First-principles data

| Compound | Space group | System | Functional | Remark | Result |
|---|---|---|---|---|---|
| 4H-SiC | P6_3mc, No. 186 | native carbon interstitial (C_i), 4H structure, charge state -2, defect point group C1 | RPBE at r2SCAN's lattice | - | bond length r(C–C) in the defect center 1.472 Å |
| an adlayer of Cp on Al/Ni-terminated NiAl(110) | - | 0.94 nm² cell | RPBE//rev-vdW-DF2 | not checked against measurements | average formation energy per adsorbed species at 1.1 per square nanometre, relative to CH4 and H2 in the gas phase 7.09 eV; average formation energy per adsorbed species at 2.1 per square nanometre, relative to CH4 and H2 in the gas phase 7.23 eV; average formation energy per adsorbed species at 3.2 per square nanometre, relative to CH4 and H2 in the gas phase 7.31 eV; average formation energy per adsorbed species at 4.3 per square nanometre, relative to CH4 and H2 in the gas phase 7.54 eV; average formation energy per adsorbed species at 5.3 per square nanometre, relative to CH4 and H2 in the gas phase 8.15 eV |
| wurtzite GaN | P6_3mc, No. 186 | boron–nitrogen defect pair (B_Ga–N_i), charge +1, spin 1, about Cs symmetry, nucleus: Ga with 4 N at 1.93 to 1.96 Å, 4.27 Å from the atom with the most spin, mean of 2 alike | DD-PBE0 on HSE06 geometries | the isotropic part lacks core polarization | gallium-69 contact hyperfine constant 20.5 MHz; Ga-69 dipolar hyperfine constant A_dip (A∥ = A_iso + 2A_dip) 2.02 MHz |
| rhombohedral Sb2Te3 | R-3m, No. 166 | tungsten interstitial (W_i), Δμ_i = 0 for all elements, relative to the elemental phases | rev-vdW-DF2 with HSE06 band edges | an unsure finite-size correction; a lower state may be missing; not checked against measurements | formation energy (E_F = E_g/2) 3.07 eV; equilibrium charge state for a mid-gap Fermi level 2 e |